With r2SCAN meta-GGA, we obtain for SrAsO3 (P1) (at 300 K) a lattice thermal conductivity κL in the a direction of 1.0 W m-1 K-1, a b-direction phonon thermal conductivity kph of 1.0 W m-1 K-1 and a lattice thermal conductivity κl in the c direction of 1.5 W m-1 K-1. Calculations on MgGaAlTe₄ (I4̄) (calculated at 300 K) with r2SCAN+rVV10 yield a lattice thermal conductivity κL in the a direction of 3.8 W m-1 K-1, a b-direction phonon thermal conductivity kph of 3.8 W m-1 K-1 and a lattice thermal conductivity κl in the c direction of 5.3 W m-1 K-1. With r2SCAN+rVV10, we obtain for MnTeSe4 (C2/m) (at 300 K) (remark: metallic, and in good metals electrons carry most of the heat; the lattice part leaves out scattering by electrons, so may be too high) a lattice thermal conductivity κL in the a direction of 2.4 W m-1 K-1, a b-direction phonon thermal conductivity kph of 8.0 W m-1 K-1 and a lattice thermal conductivity κl in the c direction of 6.7 W m-1 K-1. With r2SCAN meta-GGA, we obtain for Li₇NbO₆ (R3) (calculated at 300 K) a lattice thermal conductivity κL in the a direction of 3.4 W m-1 K-1, a b-direction phonon thermal conductivity kph of 3.4 W m-1 K-1 and a lattice thermal conductivity κl in the c direction of 4.7 W m-1 K-1. Calculations on ordered Sr₀.₂Ca₀.₈O (C2/m) (calculated at 600 K) with r2SCAN meta-GGA yield a lattice component of thermal conductivity (κl) of 3.8 W m-1 K-1, a lattice thermal conductivity κ_pure of isotopically pure material of 3.8 W m-1 K-1, a lattice thermal conductivity of a polycrystal with 100 nm grains of 3.0 W m-1 K-1, a lattice heat diffusivity of 1.4 mm²/s, a heat capacity at constant volume (Cv) of 2.75 MJ/(m³ K) and a heat-capacity-weighted anharmonic phonon linewidth as a percentage of frequency of 5.0. Calculations on BiInS3 (P21/m) (at 300 K) with r2SCAN+rVV10 yield a lattice component of thermal conductivity (κl) of 1.8 W m-1 K-1, a lattice thermal conductivity κ_pure of isotopically pure material of 1.8 W m-1 K-1, a lattice thermal conductivity of a polycrystal with 100 nm grains of 1.3 W m-1 K-1, a lattice heat diffusivity of 1.1 mm²/s, a heat capacity at constant volume (Cv) of 1.56 MJ/(m³ K) and a heat-capacity-weighted anharmonic phonon linewidth as a percentage of frequency of 4.0. Calculations on SrRh₂(SeO₃)₄ (P2/m) (calculated at 300 K) with r2SCAN meta-GGA yield a lattice component of thermal conductivity (κl) of 4.9 W m-1 K-1, a lattice thermal conductivity κ_pure of isotopically pure material of 4.9 W m-1 K-1, a lattice thermal conductivity of a polycrystal with 100 nm grains of 3.6 W m-1 K-1, a lattice heat diffusivity of 2.2 mm²/s, a heat capacity at constant volume (Cv) of 2.23 MJ/(m³ K) and a heat-capacity-weighted anharmonic phonon linewidth as a percentage of frequency of 1.9. Calculations on RbAuO (I4/mmm) (calculated at 300 K) with r2SCAN meta-GGA yield a lattice thermal conductivity κL in the a direction of 1.6 W m-1 K-1, a b-direction phonon thermal conductivity kph of 1.6 W m-1 K-1 and a lattice thermal conductivity κl in the c direction of 1.8 W m-1 K-1. Calculations on 21R-SiC (R3m) (at 300 K) with r2SCAN meta-GGA yield a lattice component of thermal conductivity (κl) of 370 W m-1 K-1, a lattice thermal conductivity κ_pure of isotopically pure material of 410 W m-1 K-1, a lattice thermal conductivity of a polycrystal with 100 nm grains of 87 W m-1 K-1, a lattice heat diffusivity of 170 mm²/s, a heat capacity at constant volume (Cv) of 2.15 MJ/(m³ K) and a heat-capacity-weighted anharmonic phonon linewidth as a percentage of frequency of 0.13. In experiments on SiC (6H, P63mc), the thermal conductivity is 4.9 W/(cm K), or 490 W/(m K) (300 K). Calculations on Fe2O3 (Pna21) (at 300 K) with r2SCAN+U yield a lattice component of thermal conductivity (κl) of 3.9 W m-1 K-1, a lattice thermal conductivity κ_pure of isotopically pure material of 3.9 W m-1 K-1, a lattice thermal conductivity of a polycrystal with 100 nm grains of 3.0 W m-1 K-1, a lattice heat diffusivity of 1.3 mm²/s, a heat capacity at constant volume (Cv) of 2.97 MJ/(m³ K) and a heat-capacity-weighted anharmonic phonon linewidth as a percentage of frequency of 2.3. Experiment gives Fe2O3 (hematite, R-3c) a thermal conductivity of 15 W/(m K) (296 K). Calculations on Cu₂ZnGeSe₂S₂ (Fmm2) (calculated at 600 K) with r2SCAN meta-GGA yield a lattice thermal conductivity κL in the a direction of 2.9 W m-1 K-1, a b-direction phonon thermal conductivity kph of 3.2 W m-1 K-1 and a lattice thermal conductivity κl in the c direction of 2.7 W m-1 K-1. With r2SCAN meta-GGA, we obtain for LaHfNbO₆ (P3̄1c) (calculated at 600 K) a lattice component of thermal conductivity (κl) of 2.0 W m-1 K-1, a lattice thermal conductivity κ_pure of isotopically pure material of 2.0 W m-1 K-1, a lattice thermal conductivity of a polycrystal with 100 nm grains of 1.8 W m-1 K-1, a lattice heat diffusivity of 0.75 mm²/s, a heat capacity at constant volume (Cv) of 2.70 MJ/(m³ K) and a heat-capacity-weighted anharmonic phonon linewidth as a percentage of frequency of 6.6. Calculations on CdGe₂O₅ (P1̄) (calculated at 300 K) with r2SCAN meta-GGA yield a lattice component of thermal conductivity (κl) of 3.9 W m-1 K-1, a lattice thermal conductivity κ_pure of isotopically pure material of 3.9 W m-1 K-1, a lattice thermal conductivity of a polycrystal with 100 nm grains of 3.0 W m-1 K-1, a lattice heat diffusivity of 1.4 mm²/s, a heat capacity at constant volume (Cv) of 2.72 MJ/(m³ K) and a heat-capacity-weighted anharmonic phonon linewidth as a percentage of frequency of 2.4. Calculations on potassium hexafluoroplatinate(IV) (K₂PtF₆) (P3̄m1) (calculated at 300 K) with r2SCAN meta-GGA yield a lattice thermal conductivity κL in the a direction of 0.94 W m-1 K-1, a b-direction phonon thermal conductivity kph of 0.94 W m-1 K-1 and a lattice thermal conductivity κl in the c direction of 0.92 W m-1 K-1. Calculations on La₂Zn₂SbAsO₂ (P4mm) (calculated at 300 K) with r2SCAN meta-GGA yield a lattice thermal conductivity κL in the a direction of 5.5 W m-1 K-1, a b-direction phonon thermal conductivity kph of 5.5 W m-1 K-1 and a lattice thermal conductivity κl in the c direction of 2.2 W m-1 K-1. With r2SCAN meta-GGA, we obtain for alpha-lead dioxide (calculated at 300 K) a lattice thermal conductivity κL in the a direction of 10 W m-1 K-1, a b-direction phonon thermal conductivity kph of 6.7 W m-1 K-1 and a lattice thermal conductivity κl in the c direction of 9.3 W m-1 K-1.